First-principles data

When a neutral Y vacancy (13-fold site) in Y8Te (P-62m) (27-atom cell, Y-rich) is calculated with r2SCAN, the defect formation enthalpy ΔHf is 2.2 eV.